Computed values

## orthorhombic MgAl3GeN5 (C2221, #20)
DFT (r2SCAN) results
hydrostatic charge constant (dh): 0.0 pC/N
maximum shear-mode piezoelectric charge coefficient: 3.9 pC/N
maximum thickness-shear mode (TSM) coupling k²: 2.5 %

## orthorhombic LiMg2TaN3F (Amm2, #38)
DFT (r2SCAN) results
hydrostatic charge constant (dh): 14.0 pC/N
minimum principal piezoelectric strain coefficient for a field along the polar axis: -3.3 pC/N
maximum shear-mode piezoelectric charge coefficient: 98.2 pC/N
maximum thickness-shear mode (TSM) coupling k²: 58.7 %

## orthorhombic Al2N3H3 (Cmc21, #36)
DFT (r2SCAN) results
hydrostatic charge constant (dh): 3.2 pC/N
minimum principal piezoelectric strain coefficient for a field along the polar axis: -1.2 pC/N
maximum shear-mode piezoelectric charge coefficient: 3.4 pC/N
maximum thickness-shear mode (TSM) coupling k²: 1.2 %

## rhombohedral Ba3La4O9 (R3, #146)
DFT (r2SCAN) results
hydrostatic charge constant (dh): 3.5 pC/N
minimum principal piezoelectric strain coefficient for a field along the polar axis: -2.2 pC/N
maximum shear-mode piezoelectric charge coefficient: 11.0 pC/N
maximum thickness-shear mode (TSM) coupling k²: 1.5 %